Computed values

| Crystal | Theory | d(ad–Te), shortest, most stable site [Å] | Adatom height at the lowest-energy site, relative to the outermost atom of the clean surface [Å] | Atoms-in-molecules (AIM) charge at the lowest-energy site [e] | abs(ms) of the adatom from Hirshfeld partitioning, lowest-energy adsorption site [μB] |
|---|---|---|---|---|---|
| single adatom of Pd on a one-layer-thick MoTe2 sheet | r²SCAN+rVV10 | 2.54 | 1.30 | -0.18 | 0.00 |